First-principles data

Crystal & Symmetry & System & Method & Remark & Work function [eV] \\
\hline
Ca4Ag2Ga & R-3m & (10-11) surface, 8.8 Å film & PBEsol & - & 2.77 \\
Sc$_3$Rh$_4$Cu & R$\bar{3}$m, No. 166 & (10$\bar{1}$0) surface, 3.8 Å thick film & rev-vdW-DF2 & - & 3.93 \\
CuIn$_6$Sb$_2$ & P$\bar{6}$2m, No. 189 & (10$\bar{1}$0) surface, 6.8 Å thick film & LDA & - & 4.32 \\
La$_3$GaSi & P2$_1$/m, No. 11 & (100) surface, 13.7 Å thick film & HSE06 & - & 4.14 \\
Sn4SbAs2 & I-42m & (101) surface, 15.7 Å film & HSE12s & - & 4.33 \\
La$_6$Sn$_3$O$_2$ & I4/mmm, No. 139 & (101) surface, 14.3 Å thick film & HSE06 & - & 2.10 \\
Cu2SnP2 & P-3m1 & (10-11) surface, 11.8 Å film & HISS & - & 4.74 \\
MoRuAl$_4$ & Cmmm, No. 65 & (010) surface, 16.9 Å thick film & r2SCAN & - & 3.84 \\
CoAl3 & P42/mnm & (100) surface, 9.3 Å film & LDA & - & 4.45 \\
Pd$_3$Cu & P6$_3$/mmc, No. 194 & (0001) surface, 11.1 Å thick film & r2SCAN+SOC & - & 5.13 \\
Sr2IrO3 & Immm & (100) surface, 3.6 Å film & r2SCAN & doubtful & 2.24 \\
Y5PdTe4 & - & (110) film, about 13 Å thick (on the ordered crystal's own axes), with Se for the outermost Te & HSE06 & - & 3.00 \\
LaZrNbN$_3$ & P2$_1$/m, No. 11 & (010) surface, 9.9 Å thick film & HSE06 & - & 3.14 \\
MgYAl & P$\bar{6}$2m, No. 189 & (10$\bar{1}$0) surface, 12.6 Å thick film & r2SCAN+SOC & - & 3.26 \\
Zr4CoPt & I422 & (100) surface, 9.7 Å film & PBEsol & - & 3.08 \\
Mg$_3$La$_3$PdAu$_2$ & P$\bar{6}$2m, No. 189 & (10$\bar{1}$0) surface, 20.1 Å thick film & HSE06 & - & 2.86 \\
Sc$_4$C$_2$SbTe & P$\bar{6}$m2, No. 187 & (11$\bar{2}$0) surface, 5.2 Å thick film & TM & - & 3.83 \\
Pt$_3$Ni & - & (100) film, thickness of about 8 Å, with substitution of the outermost Ni by Co & HISS & doubtful: the cells may be in different spin or electronic states, so their differences needn't come from the stated change & 5.39 \\
CaC12 & P6/mmm & sheet, 2 layers & SCAN+rVV10 & - & 3.53 \\
Ag8Sn3 & C2/m & (100) surface, 4.5 Å film & r2SCAN+SOC & - & 4.26 \\
LaGa$_4$Al & Cmcm, No. 63 & (110) surface, 4.3 Å thick film & r2SCAN & - & 3.32 \\
CoRh2Te4 & - & (001) film, about 12 Å thick (on the ordered crystal's own axes), with S for the outermost Te & PBEsol & - & 5.10 \\
Pd2NiAu3Sn6 & C2/m & (100) surface, 10.8 Å film & optB86b-vdW & - & 4.38 \\
Ti2Ni3Cu3 & R32 & (10-10) surface, 9.8 Å film & SOGGA & - & 4.28 \\